Q: What does r2SCAN give for a Ga atom (bonded to 4 O; 3.61 Å from the defect) at an O vacancy holding two H (charge 0; as two H on metals; the missing O was bonded to 4 In; nearest metals In at 2.1 Å, In at 2.2 Å, In at 2.6 Å, In at 2.6 Å and In at 3.3 Å) in amorphous phase of In-Ga-Zn-O with 4:2:3 cation stoichiometry (remark: not checked against measurements; a learned potential made the glass; with the core hole its sign may differ)?
A: The Ga 1s binding energy shift in the initial-state approximation, relative to the Ga mean in the pristine film is 0.04 eV and the Ga 1s BE shift (initial state only, same atom, defective minus pristine) is -0.01 eV.

Q: What does r²SCAN+rVV10 with PBEsol's Born charges and ε∞ give for perovskite SrTiO3 ((110) film at -2% biaxial strain, space group Imm2, pseudocubic axes a ≤ b, single domain at 0 K and fixed strain) (remark: this method missed its lab check; functionals disagree on whether it's polar; seems to include a switch that may be irreversible; the cell is polar, so this may be a frozen ferroelectric's response; omits the quantum motion that keeps real SrTiO3 non-polar)?
A: The relative permittivity normal to the film between −1 and +1 MV/cm is 248, the change in out-of-plane polarization from 0 to 1 MV/cm, for the stiffer sign of the field is 16.53 μC/cm2 and the out-of-plane energy storage density at 1 MV/cm (stiffer polarity) is 5.65 J/cm³.

Task: estimate the HSE06 result for AuCd-type MoIr (remark: not checked against measurements).
Answer: total Fermi surface area, summed over both spins 43.9 Å⁻², ⟨vF⟩ 7.84 ×10⁵ m/s and DOS at EF 0.545 states/(eV atom)

Q: What does B3LYP-D4/C-PCM give for the SiO2 model cluster Si(OH)3-OSiH3 at the first transition state of its silicon–oxygen bond cleavage by HF in aqueous medium (6 further explicit waters, etchant at 1 mol/L, associative path; at this point: Si-F forms)?
A: The distance between the central Si and the leaving O is 1.678 Å, the magnitude of the imaginary frequency ν‡ is 155 cm^-1, the incipient Si–F bond length is 2.188 Å and the attack angle relative to the bond to the leaving group is 174 degrees.

Q: What does ωB97M-V without VV10//ωB97X-D3(BJ) give for gaseous BEt2 (name: diethylboron) (remark: not checked against measurements)?
A: The orientationally averaged static electronic polarizability is 10.9 Å^3.

Q: What does HSE06 on r²SCAN geometries give for an O atom (bonded to 1 In, 1 Ga and 2 Zn; 3.53 Å from the defect) at interstitial H (charge -1; as H on metal; nearest metals Ga at 1.6 Å, Zn at 2.9 Å, Ga at 3.2 Å, In at 3.2 Å and Ga at 3.3 Å) in InGaZnO4 (amorphous) (remark: such values missed their lab check; a learned potential made the glass; usually not the lowest form at this charge)?
A: The C_Q(¹⁷O) is -3.69 MHz.

Task: estimate the r2SCAN result for interstitial Mn in GeSi3 [P-4m2] (an ordered alloy).
Answer: closest manganese–silicon distance, charge state +2 2.47 Å, closest manganese–silicon distance, charge state +1 2.45 Å and closest manganese–silicon distance, charge state 0 2.41 Å

Task: estimate the r2SCAN result for V2N (divanadium nitride) [P-31m, #162].
Answer: ΔHf -1.1 eV per atom
Measurements on it find a formation enthalpy of -264.5 kJ/mol (298 K).

Task: estimate the HSE06 on r²SCAN geometries result for an O atom (bonded to 3 In and 1 Zn; 3.50 Å from the defect) at interstitial H (charge +1; as a hydroxyl; nearest metals In at 2.6 Å, In at 2.6 Å, In at 2.7 Å, In at 3.2 Å and In at 3.5 Å) in amorphous In-Ga-Zn oxide (In:Ga:Zn = 4:1:1) (remark: such values missed their lab check; a learned potential made the glass; the structure isn't a minimum in HSE06).
Answer: C_Q(¹⁷O) 1.49 MHz

Q: What does optB88-vdW//rev-vdW-DF2 give for Rh(cyclo[C(CH2)CHCHCHCH])(chd) adsorbed on Rh(211) (chd: 1,3-cyclohexadiene) (remark: the same calculation in rev-vdW-DF2 missed its lab check; a bond is so stretched that an adsorbate may be little more than its pieces)?
A: The formation energy relative to Rh(s), CH4(g) and H2(g) is 9.00 eV.

Q: What does rev-vdW-DF2 on r²SCAN+rVV10 geometries give for the reaction Si-N + H2O → Si-OH + H-N of one molecule with one Si-N bond in amorphous phase of Si2N2O (single reaction site picked for a low TS: breaking bond 1.88 Å, first shell of attacked Si 4 N, first shell of leaving N 3 Si, angles to the bond at leaving atom 89° and 156°) (remark: not checked against measurements; a learned potential made the glass)?
A: The E(pre-reaction complex) − E(empty glass) − E(free molecule) is 0.15 eV.

Task: estimate the LAK on r²SCAN geometries result for a Zn atom (bonded to 4 O at 1.88 to 1.99 Å) in amorphous Ga-Zn oxide (Ga:Zn = 1:2) (defect-free, quenched sample 2) (remark: such values missed their lab check; a learned potential made the glass).
Answer: electric quadrupole interaction constant C_Q(⁶⁷Zn) 27.3 MHz